## amorphous In-Ga mixed oxide with a molar In-to-Ga ratio of 2:1, O atom (bonded to 2 In and 1 Ga; to 3 In and 1 Ga without the defect; 3.94 Å from the defect) at interstitial H (charge -1; as a hydroxyl; nearest metals Ga at 2.5 Å, In at 2.7 Å, In at 2.8 Å, In at 3.0 Å and In at 3.1 Å)
DFT (r2SCAN) results
remark: not checked against measurements; a learned potential made the glass; it may ionize in a larger cell; metals trap two of the electrons, and in HSE06 such forms are almost never as stable as charge +1; includes a lasting rearrangement of the glass; without the cell's charged background, about 0.2 eV higher per unit of positive charge; with the core hole its sign may differ
initial-state O 1s core-level binding energy shift relative to the O average in the defect-free film: -0.18 eV
initial-state contribution to the O 1s binding energy shift, referenced to the same atom with no defect present: -0.07 eV

## amorphous In-Ga mixed oxide with a molar In-to-Ga ratio of 1:2, O atom (bonded to 3 In and 1 Ga; 2.70 Å from the defect) at interstitial H (charge -1; as H on metal; nearest metals Ga at 1.7 Å, In at 1.9 Å, In at 2.4 Å, Ga at 2.9 Å and Ga at 3.4 Å)
DFT (r2SCAN) results
remark: not checked against measurements; a learned potential made the glass; usually not the lowest form at this charge; without the cell's charged background, about 0.2 eV higher per unit of positive charge; with the core hole its sign may differ
initial-state O 1s core-level binding energy shift relative to the O average in the defect-free film: -0.21 eV
initial-state contribution to the O 1s binding energy shift, referenced to the same atom with no defect present: -0.05 eV

## amorphous mixed oxide of indium, gallium and zinc in the atomic proportions 1:4:1, O atom (neighbours Ga at 1.86 Å (which has 4 O), In at 2.05 Å (5 O), In at 2.16 Å (5 O)), quenched sample no. 7, free of defects
DFT (r2SCAN) results
remark: not checked against measurements; a learned potential made the glass
initial-state O 1s core-level binding energy shift relative to the O average in the defect-free film: 0.17 eV

## glassy Ga2O3, O atom (bonded to 3 Ga; 4.00 Å from the defect) at an O vacancy (charge +2; the missing O was bonded to 3 Ga; nearest metals Ga at 1.7 Å, Ga at 2.1 Å, Ga at 2.8 Å, Ga at 3.1 Å and Ga at 3.6 Å)
DFT (r2SCAN) results
remark: not checked against measurements; a learned potential made the glass; includes a lasting rearrangement of the glass; without the cell's charged background, about 0.2 eV higher per unit of positive charge; with the core hole its sign may differ
initial-state O 1s core-level binding energy shift relative to the O average in the defect-free film: 0.09 eV
initial-state contribution to the O 1s binding energy shift, referenced to the same atom with no defect present: -0.04 eV